rev-vdW-DF2 gives the band of the Hf-N stretch of NH2 bonded to Hf and N (mixed with the symmetric Hf-N stretch of NH2 bonded to Hf and Si; one mode per cell) at the reacting site after the step N-HfCl3* + N2H4 → N-HfCl2(NHNH2)* + HCl (earlier: HfCl4 binds at N-H and loses Cl as HCl) on β-Si3N4(0001) (NH2: 6.0 nm⁻², NH: 6.0 nm⁻²) (slab model with a cell area of 1.5 nm²) (remark: the product may have lower forms) an average length of the stretching bonds of 2.304 Å.
r2SCAN+rVV10 gives Be/Si co-doped rocksalt GaN with 4.17% Be and 4.17% Si on the cation sites (unstressed, disorder represented by a single Ga44Be2Si2N48 quasirandom cell) a volume per cation of 18.45 Å3.
r2SCAN + one-dimensional multiphonon theory with HSE06 coupling gives Al substituting for Si in zircon (ZrSiO4) (total spin moment of 1 μB in the 0 charge state and 0 μB in the -1 charge state) (remark: the same atoms are lower as another defect; from an extrapolated curve; near or past the s-wave limit, so it only shows fast capture; such values missed their lab check badly, and real capture can be far faster) a direct multiphonon hole capture cross-section at 300 K, charge state -1 of 9.9e-14 cm².
DFT (r2SCAN) predicts that interface diffusion of Ti along the Cu(111)‖3C-SiC(111) coincidence interface (Si-terminated 3C-SiC) (commensurate 13:9 interface supercell, rotated 13.9°, SiC strained -1.4%/-1.4%) (remark: this method missed its lab check; an idealized interface) has a diffusion barrier of the Ti_CuV_Cu pair along [-101] of 1.39 eV and a diffusion barrier of the Ti_CuV_Cu pair along [1-21] of 1.39 eV.
r2SCAN+rVV10 predicts that SiH2I2 adsorbed on amorphous Al2O3 with 7.2 F per nm² (coverage 0.90 per nm², intact) (remark: one small patch, and a learned potential made the glass; the surface is metastable, as it has a lower form) has a d_min(I_ads-Al_surf) of 2.96 Å, a maximum change in I–Si bond length upon adsorption of 0.060 Å and a maximum change in Si–H bond length upon adsorption of -0.006 Å.
ωB97M-V//ωB97X-D3(BJ) predicts that the protolytic elimination of CH4 from Sn(CH3)3(NH2) + NH3 to form Sn(CH3)2(NH2)2 in the gas phase (remark: this method missed its lab check on activation energies) has a ΔH‡(298 K) relative to separated reactants on the singlet surface of 159.6 kJ mol⁻¹.
PBEsol on r2SCAN geometries gives amorphous TiB2 with one Ti atom replaced by Li (sample mean, one value per site) (remark: not checked against measurements; a learned potential made the glass) a substitution energy relative to bulk Li and bulk Ti of 2.04 eV.
DFT (r2SCAN) gives an H atom (of a hydroxyl; nearest O at 0.972 and 2.32 Å; its O has In at 2.21 Å (which has 6 O), In at 2.23 Å (6 O), In at 2.29 Å (6 O)) at interstitial H (charge +1; as a hydroxyl; nearest metals In at 2.6 Å, In at 2.6 Å, In at 2.6 Å, Ga at 2.7 Å and In at 2.8 Å) in amorphous In-Ga-Zn-O (In:Ga:Zn = 3:1:1) (remark: such values missed their lab check, which had only other elements; a learned potential made the glass; includes a lasting rearrangement of the glass) a ²H QCC (C_Q) of 0.281 MHz and an asymmetry ηQ of the quadrupole coupling tensor of 0.04.
r2SCAN with a full core hole gives an O atom (neighbours Ga at 1.84 Å (which has 4 O), Ga at 1.86 Å (4 O), Zn at 2.02 Å (4 O)) in amorphous ternary oxide containing gallium and zinc in a mole ratio of 1 to 1 (sample 2, generated by quenching, no defect introduced, smeared by 1 eV, energy axis anchored to the peak position measured for ZnO) (remark: not checked against measurements; a learned potential made the glass) an absolute height of the 1st of 3 peaks in the oxygen K-edge absorption spectrum of 1.09 Mb, an O K-edge absorption cross section at the 2nd of 3 peaks of 1.06 Mb and a σ_abs at the 3rd of 3 O K-edge peaks of 0.36 Mb.
hybrid DFT (HSE06) gives Si substituting for In in cubic InAl3As4 (space group P-43m, no. 215) (atomically ordered alloy, each species in equilibrium with its pure elemental phase) (remark: not checked against measurements) a defect formation enthalpy with the Fermi energy at midgap of 0.78 eV, a defect charge state q (EF at midgap) of 1 e, a defect formation energy of the +1 charge state for EF at the valence band edge of -0.30 eV and a defect formation energy of the -1 charge state for EF at the valence band edge of 3.79 eV.
r2SCAN+rVV10 gives the removal of one surface atom as LaF3(g) on restructured fluorinated hexagonal La2O3(0001) bearing F, with 3.3 HF nm⁻² adsorbed (in-plane supercell area: 1.20 nm2) (remark: not checked against measurements; a rebuilt layer, which a real surface needn't reach; an upper bound) an energy cost of removal at the easiest site found, with any ligands abstracted from the surface of 5.62 eV.
PBEsol with a finer k-mesh on r2SCAN+rVV10 geometries gives the Pt(111)/wz-Al0.67Sc0.33N(0001)/Pt(111) heterostructure under short-circuit conditions (8 cation planes thick, ordered alloy with zigzag chains of the rarer cation, fcc Pt strained to fit the film, abrupt single-domain model, polarized from bottom to top, with one added N atom in the layer of cation plane 2 from the bottom, one per 55 Å², neutral cell) (remark: not checked against measurements) a raw formation energy of an added N atom with respect to N2 at 0 K of 2.46 eV.
DFT (r2SCAN) predicts that Mo at the Ir(111)/β-Si3N4(0001) coincidence interface (solute replacing Ir, d = 1.0 Å from the interface plane, solute density 1/1.60 nm⁻², coincidence cell 25:3, twist 30°, ε(Si3N4) = 3.2%, 3.2%) (remark: not checked against measurements; an idealized interface, with no sites tried inside the Si3N4) has an energy change on moving the solute from a substitutional site in bulk Ir to the segregation site of -0.26 eV.
HSE06 on r2SCAN geometries gives an Mo atom dissolved interstitially in amorphous Ge2As3Se5 (charge state +4, EF at midgap, averaged over the lowest-energy site of each cell) (remark: not checked against measurements; a learned potential made the glass; charge or spin leaves the guest in some cells; an electronic state is unsure; the guest binds to a flaw of the glass in some cells) a formation energy with μ_Mo set to the energy of an isolated Mo atom of -2.12 eV.
PBEsol ΔSCF on r2SCAN+rVV10 geometries predicts that an O atom (in C4H10GaO; bonded to C and Ga, and to Ga of the surface; accepting an H bond from O) of the adsorbed product of the step O-GaEt2* + N2O → O-GaEt(OEt)* + N2 (earlier: GaEt3 binds at O-H and loses Et as C2H6) on hydroxylated β-Ga2O3(010) surface with 5.8 terminal and 5.8 bridging OH groups per nm² (surface coverage 0.73 nm⁻²) (remark: its lab check passed, but had no case like this; the product may have lower forms) has an EB(O 1s) (adsorbate-free surface E_vac = 0, calibrated to one experimental line) of 536.93 eV and a ΔEB(O 1s) relative to the substrate line of 1.16 eV.
DFT (r2SCAN) gives an La atom dissolved interstitially in amorphous GeO2 (defect charge +1, ensemble average over cells) (remark: a learned potential made the glass) a La Bader charge, initial configuration of migration of 2.26 e, a total magnetic moment in the initial state of migration of 0.0 μB, a NN distance of La (initial state, IS, of the migration path) of 2.12 Å and a strain energy of the amorphous host at the initial state of the hop of 5.83 eV.
r2SCAN+rVV10 gives polar orthorhombic (Pca21) Hf0.5Zr0.5O2 with Ca on 6.25% of the cation sites and compensating vacancies on 3.12% of the O sites (coherent with the (001) plane of the polar phase at 0% biaxial strain, in its own most stable orientation, one SQS supercell (Hf15Zr15Ca2O62)) (remark: not checked against measurements) a total energy relative to the ferroelectric orthorhombic (Pca2_1) film of 0.0 meV per formula unit.
PBEsol on rescaled r2SCAN geometries gives the interstitial-interstitial H–N complex in cubic Al (space group Fm-3m, no. 225) (supercell with 108 lattice sites) (remark: not checked against measurements) a binding energy Eb in the most energetically favorable arrangement identified (positive values indicate attraction) of 0.131 eV.
hybrid DFT (HSE06) gives Si substituting for As in cubic Ga7AlAs8 (space group F-43m, no. 216) (ordered alloy, 16e, Ga×4 at 2.46 Å on average, atoms exchanged with elemental reservoirs) (remark: not checked against measurements) a defect formation enthalpy with the Fermi energy at midgap of 1.28 eV, a defect charge state q (EF at midgap) of -1 e, a defect formation energy of the 0 charge state for EF at the valence band edge of 1.90 eV and a defect formation energy of the -1 charge state for EF at the valence band edge of 2.03 eV.
DFT-PBEsol predicts that the band of the rock of CH3 bonded to N (mixed with the antisymmetric deformation of CH3 bonded to N; Si-N stretch of N bonded to two C and Si; the highest in wavenumber of 4 such; one mode per cell) at the reacting site after the step O-H* + SiMe2(NMe2)2 → O-SiMe(NMe2)2* + CH4 on α-cristobalite SiO2(101) slab bearing 4.9 single silanols (≡Si-OH) per square nanometer of surface (slab model with a cell area of 1.6 nm²) (remark: such values missed their lab check in r2SCAN+rVV10; the product may have lower forms) has a harm. freq. of 1285 cm⁻¹.
rev-vdW-DF2 gives the reaction CH3N(CH2)CH2CH2N(CH3)CH3* → CH3N(CH3)CH2CH2NCH3* + CH2* on Al-terminated NiAl(100) (remark: not checked against measurements) a reaction energy relative to isolated adsorbed species, without coadsorbate interactions of -1.10 eV.
HSE06 on r2SCAN geometries gives a single Co impurity atom in glassy SiO2 with 1 OH group to 6 Si (charge state +1, EF at midgap, averaged over the lowest-energy site of each cell) (remark: not checked against measurements; the glass is a bond-switching model) a formation energy with μ_Co set to the energy of an isolated Co atom of -2.24 eV.
DFT-PBEsol gives random substitution of aluminum by tin in cubic RuAl (space group Pm-3m, no. 221) (defect-to-lattice-site ratio 25.0:100, corresponding to 50% of the aluminum positions) a Fermi-level DOS per atom of 0.50 states/(eV atom).
r2SCAN+rVV10 predicts that the etch step (*Ge)2(*GeH)GeCl + HCl(g) → (*Ge)2GeCl2 + *GeH2 (HCl breaking the Ge-Ge dimer bond) on Ge(100)-(2×1), with one H on each dimer atom (1.28 nm² cell) has a ZPE correction to the activation energy from the adsorbed state of -0.08 eV, a zero-point energy difference, transition state minus isolated reactants of -0.05 eV, a ZPE correction to the reactant adsorption energy of 0.04 eV and a ZPE correction to the reaction energy (separated reactants → product) of 0.05 eV.